Compound, Symmetry, Case, Method, Remark, Surface energy γ [J/m²]
AgLa2Sr(110) surface, "P4mm, No. 99", 5.3 Å thick film, PBEsol, -, 0.65
ZnCa2O3(100) surface, "Cmc2_1, No. 36", 11.2 Å thick film, LDA, doubtful: it includes the strain energy of another functional's geometry, 0.99
InTa3(110) surface, "P4/mmm, No. 123", 9.6 Å thick film, HSE06, doubtful: it includes the strain energy of another functional's geometry, 2.12
ordered W1.5Mo0.5Cr(110) surface, "P4/mmm, No. 123", 6.5 Å thick film, PBEsol, -, 3.45
Pd8Cr(100) surface, "I4/mmm, No. 139", 12.3 Å thick film, HSE06, not the ground state; doubtful: it includes the strain energy of another functional's geometry, 1.53
PtRu(11-20) surface, "R-3m, No. 166", 4.1 Å thick film, PBEsol, -, 2.73
ZnV2N(11-20) surface, "R-3m, No. 166", 4.3 Å thick film, PET-OMat-S (machine-learned potential), -, 2.06
Sc3Ir2Co, P-3m1, "(10-10) surface, 11.6 Å film", r2SCAN, doubtful, 2.08
RuH, Fm-3m, "(110) surface, 7.0 Å film", r²SCAN+SOC, doubtful: it includes the strain energy of another functional's geometry, 2.41
GaCdAsS(11-20) surface, "R3m, No. 160", 12.1 Å thick film, r2SCAN, -, 0.55
PdMnYSi2(100) surface, "I-4m2, No. 119", 8.0 Å thick film, PBEsol, doubtful, 1.97
CuLaSrTe3(010) surface, "P2_1/m, No. 11", 4.4 Å thick film, PBEsol, -, 0.46
GaCuNb4C2(11-20) surface, "P-6m2, No. 187", 7.8 Å thick film, PBEsol, -, 2.75
ordered In0.5Ga0.5S(010) surface, "P2_1/m, No. 11", 11.0 Å thick film, HISS, doubtful: it includes the strain energy of another functional's geometry, 0.26
MoW2(100) surface, "I4/mmm, No. 139", 11.0 Å thick film, HSE03, doubtful: it includes the strain energy of another functional's geometry, 4.28
BaAl2Ti2O8, P-3, "(10-11) surface, 4.1 Å film", HSEsol+SOC, doubtful: it includes the strain energy of another functional's geometry, 0.84
AlW2NbN4(11-20) surface, "P3m1, No. 156", 4.5 Å thick film, PBEsol, -, 1.67
FePt, C2/m, "(100) surface, 17.3 Å film", r2SCAN, -, 1.84
Hg3CdS2Te2(11-20) surface, "R3m, No. 160", 4.4 Å thick film, MACE-MPA-0+D3(BJ) (machine-learned potential), -, 0.23
Fe2Co, I4/mmm, "(110) surface, 5.9 Å film", EAM (force field), -, 1.66
CdAg2GeSe3Te(010) surface, "Cm, No. 8", 8.4 Å thick film, HISS, doubtful: it includes the strain energy of another functional's geometry, 0.33
FeNaP(101) surface, "P4/nmm, No. 129", 9.8 Å thick film, r2SCAN, doubtful: it includes the strain energy of another functional's geometry, 1.04
CdLiBO3(110) surface, "P-1, No. 2", 13.1 Å thick film, SevenNet-0 (machine-learned potential), -, 0.76
InCo2Y(001) surface, "Pmma, No. 51", 14.1 Å thick film, r2SCAN, doubtful, 0.87
WTi(110) surface, "Cmme, No. 67", 7.7 Å thick film, BEEF-vdW, doubtful: it includes the strain energy of another functional's geometry, 2.77
HfMoN2, P-6m2, "(11-20) surface, 7.3 Å film", PBEsol, -, 2.43
CoRh(11-20) surface, "P-3m1, No. 164", 7.8 Å thick film, PET-OMat-S (machine-learned potential), -, 2.23
La3CSb(10-10) surface, "P6_3/mmc, No. 194", 18.1 Å thick film, r²SCAN+SOC, -, 0.58
Zn2Au2Pd5(010) surface, "C2/m, No. 12", 7.9 Å thick film, HISS, doubtful: it includes the strain energy of another functional's geometry, 1.31
CoPdAs6, C2/m, "(110) surface, 8.9 Å film", LDA, doubtful: it includes the strain energy of another functional's geometry, 1.10
InSeO3F, P21/m, "(010) surface, 10.2 Å film", r2SCAN, -, 0.40
Zn6NiIrBa2(11-20) surface, "R-3m, No. 166", 6.6 Å thick film, LDA, doubtful: it includes the strain energy of another functional's geometry, 1.39